Simulation summary

pristine Mo(110), ordered monolayer of the carboxylic acid C7H6O2 (R-COOH → RCOO* + ½ H2, R = phenyl), surface density 4.09 molecules per nm², 2 in each cell; BEEF-vdW on rev-vdW-DF2 geometries (remark: not checked against measurements); work function of the unfunctionalized surface: 4.80 eV
pristine Cu(100), ordered monolayer of the thiol C10H5F17S (R-SH → RS* + ½ H2, R = 1H,1H,2H,2H-perfluorodecyl), surface density 2.25 molecules per nm², 1 in each cell; rev-vdW-DF2 (remark: not checked against measurements); work function of the unfunctionalized surface: 4.81 eV
pristine Ta(110), ordered monolayer of the carboxylic acid C9H18O2 (R-COOH → RCOO* + ½ H2, R = octyl), surface density 5.21 molecules per nm², 2 in each cell; r²SCAN+rVV10 on rev-vdW-DF2 geometries (remark: not checked against measurements); work function of the unfunctionalized surface: 5.02 eV
pristine Ru(0001), ordered monolayer of the sulfonic acid C12H26O3S (R-SO3H → RSO3* + ½ H2, R = dodecyl), surface density 4.54 molecules per nm², 2 in each cell; optB88-vdW on rev-vdW-DF2 geometries (remark: not checked against measurements; noisy by about 0.05 eV); work function of the unfunctionalized surface: 5.32 eV